When rhombohedral ordered Hf0.25Zr0.75Mo2 [R3m, no. 160] is calculated with r2SCAN, the density of states at the Fermi level with spin-orbit coupling is 0.52 per eV per atom.
We ran r2SCAN+rVV10 on monoclinic C11H9BrN4S [Pc, no. 7] and found that its minimum carbon–hydrogen bond distance d_min is 1.08 angstrom, its minimum carbon–nitrogen bond distance d_min is 1.29 angstrom, its distance between nearest nitrogen atoms is 1.36 angstrom, its distance between nearest carbon atoms is 1.38 angstrom, its minimum carbon–sulfur bond distance d_min is 1.72 angstrom and its minimum carbon–bromine bond distance d_min is 1.90 angstrom.
When monoclinic AuLa4Sn [P21/m, no. 11] is calculated with r2SCAN, the worst-axis ρ_0λ is 33.0 ×10⁻¹⁶ Ω m² and the spin polarization of the current is 3 %.
When NiGe2 [Cmce] is calculated with r2SCAN (remark: metallic, and in good metals electrons carry most of the heat), the electronic heat conductivity λ_e at 300 K by the Wiedemann–Franz–Lorenz law is 43 W/mK, the B/G is 2.46, the speed of longitudinal sound waves is 5.01 km s⁻¹, the transverse sound velocity is 2.57 km s⁻¹, the average acoustic velocity is 2.88 km s⁻¹, the T_D is 349 K and the κ_L,min is 0.94 W/mK.
When tetragonal CaMg3Sr2 [P4/mmm, no. 123] is calculated with r2SCAN, the width of the photon-energy range with hyperbolic dispersion is 0.00 eV and the average imaginary part of the interband relative permittivity (800–2500 nm) is 13.
When tetragonal ErGe2Ni2 [I4/mmm, no. 139] is calculated with r2SCAN, the mean Er Bader volume is 15.6 Å^3, the mean Ni Bader volume is 13.6 Å^3 and the mean Ge Bader volume is 17.6 Å^3.
We ran r2SCAN on YMoN3 [Cmcm] and found that its B/G is 2.06, its speed of longitudinal sound waves is 6.75 km s⁻¹, its transverse sound velocity is 3.67 km s⁻¹, its average acoustic velocity is 4.09 km s⁻¹, its T_D is 511 K and its κ_L,min is 1.4 W/mK.
When Ca3ScRh8 [R3m] is calculated with r2SCAN, the ħω_p is 4.43 eV, the RMS Fermi velocity is 3.73 ×10⁵ m/s, the figure of merit ρ_0λ is 10.4 ×10⁻¹⁶ Ω m², the lowest Drude plasma frequency is 4.26 eV, the maximum plasma energy ħω_p is 4.51 eV and the product of bulk resistivity and mean free path (ρ_0λ) along the optimal axis is 10.0 ×10⁻¹⁶ Ω m².
When monoclinic C3Cr4Ge3Ta2 [C2/c, no. 15] is calculated with r2SCAN, the DOS at the Fermi level is 0.55 per eV per atom.
We ran r2SCAN on hexagonal CuPbPr [P63/mmc, no. 194] and found that its imaginary part of the dielectric constant due to interband transitions at 0.5 eV is 14, its imaginary part of the dielectric constant due to interband transitions at 0.75 eV is 18, its imaginary part of the dielectric constant due to interband transitions at 1 eV is 48, its imaginary part of the dielectric constant due to interband transitions at 1.25 eV is 29, its imaginary part of the dielectric constant due to interband transitions at 1.5 eV is 27 and its imaginary part of the dielectric constant due to interband transitions at 2 eV is 14.
When Cr3N2 [R-3c] is calculated with r2SCAN, the worst-axis ρ_0λ is 30.4 ×10⁻¹⁶ Ω m² and the spin polarization of the current is 32 %.
When hexagonal SSeZr [P63mc, no. 186] is calculated with r2SCAN+rVV10, the B_0 is 35 GPa.
When monoclinic Br5La4Re [C2/m, no. 12] is calculated with r2SCAN+rVV10, the ħω_p is 1.01 eV, the RMS Fermi velocity is 1.68 ×10⁵ m/s, the figure of merit ρ_0λ is 91.5 ×10⁻¹⁶ Ω m², the lowest Drude plasma frequency is 0.29 eV, the maximum plasma energy ħω_p is 1.68 eV and the product of bulk resistivity and mean free path (ρ_0λ) along the optimal axis is 34.8 ×10⁻¹⁶ Ω m².
When orthorhombic barium cuprate (BaCuO2) [Cmcm, no. 63] is calculated with r2SCAN, the effective mass of electrons is 2.90 m0.
We ran r2SCAN on Mg3In2Sn3 [Immm] and found that its distance between nearest indium atoms is 3.10 angstrom and its minimum magnesium–tin bond distance d_min is 3.10 angstrom.
When hexagonal CaSnSr [P63/mmc, no. 194] is calculated with r2SCAN, the ħω_p is 1.35 eV, the RMS Fermi velocity is 5.30 ×10⁵ m/s, the figure of merit ρ_0λ is 148 ×10⁻¹⁶ Ω m², the lowest Drude plasma frequency is 1.29 eV, the maximum plasma energy ħω_p is 1.46 eV and the product of bulk resistivity and mean free path (ρ_0λ) along the optimal axis is 138 ×10⁻¹⁶ Ω m².
We ran r2SCAN shifted to the HSE06 gap on orthorhombic thallium(I) perchlorate (TlClO4) [Pnma, no. 62] and found that its long-wavelength limit of the optical refractive index n_∞ is 1.73, its high-frequency dielectric constant is 3.01, its index of refraction n for 589 nm light is 1.76, its optical birefringence (λ → ∞) is 0.007, its optical birefringence at 589 nm is 0.008 and its ν_d is 46. When it is measured, the refractive index is 1.6542 (orthorhombic, at 589 nm, greatest principal value).
When orthorhombic calcium selenogallate (CaGa2Se4) [Fddd, no. 70] is calculated with HSE06, the theoretical direct gap E_g^dir is 3.06 eV and the theoretical band gap with SOC is 2.97 eV.
When C15H18ClNO [P21] is calculated with r2SCAN+rVV10 shifted to the HSE06 gap, the refractive index at 589 nm at 26° to the c axis is 1.65, the refractive index for 589 nm light polarised at an angle of 50° to the a-axis is 1.75 and the index of refraction for b-polarized light (589 nm) is 1.82.
We ran r2SCAN on triclinic Ir6Ni2Ru3 [P-1, no. 2] and found that its density of states at the Fermi level with spin-orbit coupling is 1.03 per eV per atom and its cohesion energy calculated with SO coupling is 5.97 eV per atom.
We ran r2SCAN+rVV10 on monoclinic Ca4Cl5P [C2/m, no. 12] and found that its minimum calcium–chlorine bond distance d_min is 2.72 angstrom and its minimum calcium–phosphorus bond distance d_min is 2.80 angstrom.
When rhombohedral Br8Mg3Sn [R-3m, no. 166] is calculated with r2SCAN+rVV10, the effective mass of electrons is 0.62 m0.
When rhombohedral CaCoO6Sr3 [R-3c, no. 167] is calculated with r2SCAN+U shifted to the HSE06 gap, the absorption threshold for vertical transitions at α = 1 μm⁻¹ is 3.21 eV, the theoretical excess of the optical onset over the energy gap is 0.18 eV, the absorption threshold for vertical transitions at α = 10 μm⁻¹ is 3.27 eV, the α_dir(589 nm) is 0.00 per μm and the ideal solar conversion efficiency of a 0.5 micron thick PV cell without phonon-assisted absorption is 2.7 %.
We ran r2SCAN+rVV10 on monoclinic Ca2Cs3S6U [C2/m, no. 12] and found that its cell volume per atom is 29.2 Å^3/atom.